| formula | system | theory | remark | intrinsic activation barrier (referenced to the adsorbed reactants) [eV] | transition-state energy minus the sum of the isolated reactant energies [eV] | backward barrier from the surface-bound products [eV] |
|---|---|---|---|---|---|---|
| α-cristobalite SiO<sub>2</sub>(101) with 4.9 NH<sub>2</sub> per nm² | etch step (*O)SiF3 + HF(g) → *OH + SiF4(g) (HF breaking the last Si-O back bond; once the site has reacted with 2 HF), 1.63 nm² cell | HSE06-D3(BJ)//r2SCAN+rVV10 | r2SCAN+rVV10 missed its lab check on barriers; the surface is metastable, as it has a lower form | 1.29 | 0.58 | 0.78 |